{"formula": "MnGaGe", "sg": "P4/nmm, tetragonal", "case": "Sb incorporated on the Ge sublattice (SbGe), site fraction 1/8", "xc": "DFT-LDA", "DOS near E_F (about ±0.4 eV) [states/eV per atom]": 0.592, "spin polarisation of the electronic states near the Fermi level [%]": -1.75, "maximum atom-resolved spin moment [Bohr magnetons]": 2.992}
{"formula": "Ti4Pd5Zn", "sg": "P4/mmm, tetragonal", "case": "Ni incorporated on the Pd sublattice (NiPd) (site 3 of 3), site fraction 1/20", "xc": "r2SCAN meta-GGA", "remark": "doubtful: the cells may be in different spin or electronic states, so their differences needn't come from the stated change", "DOS near E_F (about ±0.4 eV) [states/eV per atom]": 0.770, "spin polarisation of the electronic states near the Fermi level [%]": 14.16, "total spin moment m_s of the cell [Bohr magnetons]": 12.72, "maximum atom-resolved spin moment [Bohr magnetons]": 0.712}
{"formula": "TiRuCoGe", "sg": "F-43m", "case": "neutral Ru vacancy, 32-atom cell", "xc": "GGA-PBEsol", "DOS near E_F (about ±0.4 eV) [states/eV per atom]": 0.607, "spin polarisation of the electronic states near the Fermi level [%]": 45.29, "total spin moment m_s of the cell [Bohr magnetons]": 5.989, "maximum atom-resolved spin moment [Bohr magnetons]": 0.772}
{"formula": "Ti3AuN", "sg": "Cmcm", "case": "P substituting for N, 1 in 6", "xc": "vdW-DF", "DOS near E_F (about ±0.4 eV) [states/eV per atom]": 0.805}
{"formula": "Ge4Si11C", "sg": "Pm, monoclinic", "case": "Ga incorporated on the Si sublattice (GaSi) (site 9 of 11), site fraction 1/22", "xc": "GGA-PBEsol", "DOS near E_F (about ±0.4 eV) [states/eV per atom]": 0.148}
{"formula": "PuTe2", "sg": "P4/nmm", "case": "neutral Te vacancy (5-fold site), 24-atom cell", "xc": "HSE06 hybrid DFT", "DOS near E_F (about ±0.4 eV) [states/eV per atom]": 0.333, "spin polarisation of the electronic states near the Fermi level [%]": 66.88, "total spin moment m_s of the cell [Bohr magnetons]": 41.57, "maximum atom-resolved spin moment [Bohr magnetons]": 5.001}
{"formula": "MgLa2YO", "sg": "P4/mmm, tetragonal", "case": "neutral Y antisite on the La site (YLa), 30-atom simulation cell", "xc": "GGA-PBEsol", "DOS near E_F (about ±0.4 eV) [states/eV per atom]": 0.821}
{"formula": "Ti2NbRuAl4", "sg": "Pmmm, orthorhombic", "xc": "GGA-PBEsol", "DOS near E_F (about ±0.4 eV) [states/eV per atom]": 0.644}
{"formula": "MgScCo4B4", "sg": "P4/mmm", "case": "Zn substituting for Mg, 1 in 4", "xc": "r2SCAN+rVV10", "DOS near E_F (about ±0.4 eV) [states/eV per atom]": 0.371}
{"formula": "Ti3Ag", "sg": "P4/nmm, tetragonal", "case": "Li incorporated on the Ag sublattice (LiAg), site fraction 1/8", "xc": "r2SCAN+SOC", "DOS near E_F (about ±0.4 eV) [states/eV per atom]": 1.102}
{"formula": "BaLa5Sb6", "sg": "C2/m, monoclinic", "case": "Zr incorporated on the La sublattice (ZrLa) (site 3 of 3), site fraction 1/15", "xc": "SG4", "DOS near E_F (about ±0.4 eV) [states/eV per atom]": 0.434}
{"formula": "Ca2Pt3Cu", "sg": "R-3m, rhombohedral", "xc": "optB88-vdW", "DOS near E_F (about ±0.4 eV) [states/eV per atom]": 0.479}
{"formula": "ZrCu4Zn", "sg": "F-43m, cubic", "case": "neutral Cu antisite on the Zr site (CuZr), 24-atom simulation cell", "xc": "DFT-LDA", "DOS near E_F (about ±0.4 eV) [states/eV per atom]": 0.441}
{"formula": "Y3ZrO", "sg": "Pm-3m, cubic", "case": "neutral Y self-interstitial (Y_i), 40-atom simulation cell", "xc": "BLYP", "DOS near E_F (about ±0.4 eV) [states/eV per atom]": 1.027}
{"formula": "NbCr2", "sg": "I41/amd", "xc": "LAK", "DOS near E_F (about ±0.4 eV) [states/eV per atom]": 0.955}
{"formula": "Sc3CoAu2", "sg": "P4/mmm", "case": "Zr substituting for Sc (13-fold site), 1 in 12", "xc": "HSE06 hybrid DFT", "DOS near E_F (about ±0.4 eV) [states/eV per atom]": 0.476, "spin polarisation of the electronic states near the Fermi level [%]": 7.41, "maximum atom-resolved spin moment [Bohr magnetons]": 1.764}
{"formula": "Hf2CrSi2", "sg": "P4/mbm, tetragonal", "case": "W incorporated on the Cr sublattice (WCr), site fraction 1/6", "xc": "WC", "DOS near E_F (about ±0.4 eV) [states/eV per atom]": 0.519}
{"formula": "Co2Ni3Al5", "sg": "P4/mmm, tetragonal", "xc": "DFT-LDA", "DOS near E_F (about ±0.4 eV) [states/eV per atom]": 0.514}
{"formula": "La5Sn3I", "sg": "P63/mcm, hexagonal", "case": "Te incorporated on the I sublattice (TeI), site fraction 1/4", "xc": "HSE06 hybrid DFT", "DOS near E_F (about ±0.4 eV) [states/eV per atom]": 0.668}
{"formula": "Ca2AuAg", "sg": "Fm-3m", "xc": "GGA-PBEsol", "DOS near E_F (about ±0.4 eV) [states/eV per atom]": 0.612}
{"formula": "ScTa11Nb20C16", "sg": "P3m1, trigonal", "xc": "r2SCAN+SOC", "DOS near E_F (about ±0.4 eV) [states/eV per atom]": 0.374}
{"formula": "MoRh2Cu", "sg": "I4/mmm, tetragonal", "case": "neutral Mo vacancy (VMo), 32-atom simulation cell", "xc": "GGA-PBEsol", "DOS near E_F (about ±0.4 eV) [states/eV per atom]": 0.791}
{"formula": "MgCu4Bi", "sg": "F-43m, cubic", "case": "Cd incorporated on the Bi sublattice (CdBi), site fraction 1/4", "xc": "GGA-PBEsol", "DOS near E_F (about ±0.4 eV) [states/eV per atom]": 0.239}
{"formula": "LaYAl2", "sg": "Fm-3m, cubic", "case": "Ni incorporated on the Al sublattice (NiAl), site fraction 1/16", "xc": "DFT-LDA", "DOS near E_F (about ±0.4 eV) [states/eV per atom]": 0.590}